Computed values

α-quartz SiO2 [P3221], interstitial Cu, net spin 1 μB at charge 0 and 0 μB at charge -1, in a metastable form at charge -1
functional: DD-r2SCAN
remark: one charge is never the lowest (negative U); such values missed their lab check
relaxation energy (charge 0, from the geometry of charge -1): 1.61 eV
Huang Rhys factor (charge 0, from the geometry of charge -1): 41
effective phonon energy (charge 0, along the 0/-1 configuration coordinate): 33 meV
relaxation energy (charge -1, from the geometry of charge 0): 1.71 eV
Huang Rhys factor (charge -1, from the geometry of charge 0): 40
effective phonon energy (charge -1, along the 0/-1 configuration coordinate): 37 meV

bixbyite indium sesquioxide [Ia-3], Mo dopant on an In site, on In bonded to 6 O at 2.19 Å on average, magnetization 1 μB per cell at charge +2 and 2 μB per cell at charge +1, not the lowest-energy form at charge +2
functional: DFT-r2SCAN
remark: from an extrapolated curve; such values missed their lab check
relaxation energy (charge +1, from the geometry of charge +2): 0.70 eV
Huang Rhys factor (charge +1, from the geometry of charge +2): 13

diamond cubic silicon [Fd-3m], Ti interstitial, net spin moment: 2 μB for charge +2, 3 μB for charge +1
functional: DFT-HSE06
remark: this level is far from its measurements; such values missed their lab check
relaxation energy (charge +2, from the geometry of charge +1): 0.06 eV
Huang Rhys factor (charge +2, from the geometry of charge +1): 2.2
effective phonon energy (charge +2, along the +2/+1 configuration coordinate): 27 meV
relaxation energy (charge +1, from the geometry of charge +2): 0.06 eV
Huang Rhys factor (charge +1, from the geometry of charge +2): 2.2
effective phonon energy (charge +1, along the +2/+1 configuration coordinate): 28 meV

3C-silicon carbide [F-43m], Ni dopant on a Si site, net spin moment: 0 μB for charge +2, 1 μB for charge +1
functional: DD-r2SCAN
remark: such values missed their lab check
relaxation energy (charge +2, from the geometry of charge +1): 0.24 eV
Huang Rhys factor (charge +2, from the geometry of charge +1): 3.8
effective phonon energy (charge +2, along the +2/+1 configuration coordinate): 52 meV
relaxation energy (charge +1, from the geometry of charge +2): 0.26 eV
Huang Rhys factor (charge +1, from the geometry of charge +2): 3.9
effective phonon energy (charge +1, along the +2/+1 configuration coordinate): 56 meV

monoclinic hafnium dioxide, Cu interstitial, net spin moment: 1 μB for charge +2, 0 μB for charge +1
functional: HISS
remark: such values missed their lab check
relaxation energy (charge +2, from the geometry of charge +1): 2.06 eV
relaxation energy (charge +1, from the geometry of charge +2): 1.57 eV

wurtzite gallium(III) nitride, complex formed by a H interstitial and a Li dopant on a Ga site, net spin moment: 2 μB for charge +1, 1 μB for charge 0
functional: DD-r2SCAN
remark: from an extrapolated curve; such values missed their lab check
relaxation energy (charge +1, from the geometry of charge 0): 0.64 eV
Huang Rhys factor (charge +1, from the geometry of charge 0): 16

zinc blende Si0.5Ge0.5, Ge vacancy defect, ordered compound, not a random alloy, M_tot(q = -1) = 1 μB, M_tot(q = -2) = 2 μB
functional: DFT-r2SCAN
remark: the same atoms are lower as another defect; the spin is unsure; such values missed their lab check
relaxation energy (charge -1, from the geometry of charge -2): 0.08 eV
Huang Rhys factor (charge -1, from the geometry of charge -2): 7.1
effective phonon energy (charge -1, along the -1/-2 configuration coordinate): 12 meV
relaxation energy (charge -2, from the geometry of charge -1): 0.14 eV
Huang Rhys factor (charge -2, from the geometry of charge -1): 13
effective phonon energy (charge -2, along the -1/-2 configuration coordinate): 11 meV

monoclinic zirconium oxide [P21/c], Li dopant on a Zr site, net spin moment: 1 μB for charge 0, 0 μB for charge -1
functional: DFT-r2SCAN
remark: from an extrapolated curve; such values missed their lab check
relaxation energy (charge 0, from the geometry of charge -1): 1.14 eV
Huang Rhys factor (charge 0, from the geometry of charge -1): 31

α-aluminium oxide, Se dopant on an O site, net spin moment: 0 μB for charge +6, 1 μB for charge +5
functional: DFT-r2SCAN
remark: it has rearranged away from the named sites; an unsure charge correction; one charge would lose its carrier to a band; such values missed their lab check
relaxation energy (charge +6, from the geometry of charge +5): 0.93 eV
Huang Rhys factor (charge +6, from the geometry of charge +5): 22
effective phonon energy (charge +6, along the +6/+5 configuration coordinate): 29 meV
relaxation energy (charge +5, from the geometry of charge +6): 1.57 eV
Huang Rhys factor (charge +5, from the geometry of charge +6): 36
effective phonon energy (charge +5, along the +6/+5 configuration coordinate): 36 meV

IGZO [P2/m], vanadium dopant on a Ga site, ordered-cation model, N↑ − N↓ equivalent to 0 μB at q = +2 and 1 μB at q = +1
functional: DFT-r2SCAN
remark: from an extrapolated curve; such values missed their lab check
relaxation energy (charge +1, from the geometry of charge +2): 1.01 eV
Huang Rhys factor (charge +1, from the geometry of charge +2): 26

beta-silicon nitride [P63/m], Sn dopant on a Si site, net spin moment: 1 μB for charge -1, 0 μB for charge -2
functional: DFT-HSE06
remark: one charge is never the lowest (negative U); it has rearranged away from the named sites; such values missed their lab check
relaxation energy (charge -1, from the geometry of charge -2): 1.26 eV
relaxation energy (charge -2, from the geometry of charge -1): 2.73 eV

wurtzite ZnO [P63mc], interstitial N, net spin 2 μB at charge +1 and 1 μB at charge 0
functional: HISS
remark: such values missed their lab check
relaxation energy (charge +1, from the geometry of charge 0): 1.25 eV
Huang Rhys factor (charge +1, from the geometry of charge 0): 32
effective phonon energy (charge +1, along the +1/0 configuration coordinate): 36 meV
relaxation energy (charge 0, from the geometry of charge +1): 1.38 eV
Huang Rhys factor (charge 0, from the geometry of charge +1): 33
effective phonon energy (charge 0, along the +1/0 configuration coordinate): 39 meV

beta-gallia [C2/m], interstitial Ga, net spin moment: 1 μB for charge +2, 0 μB for charge +1
functional: DFT-HSE06
remark: one charge is never the lowest (negative U); from an extrapolated curve; such values missed their lab check
relaxation energy (charge +1, from the geometry of charge +2): 0.94 eV
Huang Rhys factor (charge +1, from the geometry of charge +2): 23